Computed values

formula	symmetry	case	method	result
Cu$_{3}$InSn$_{3}$Bi	Pmm2, orthorhombic	pressurized to 4.5 GPa	HSE06	calculated band gap 0.0 eV
SrPtSb	P6$_{3}$/mmc, hexagonal	-	r2SCAN	bulk modulus 68 GPa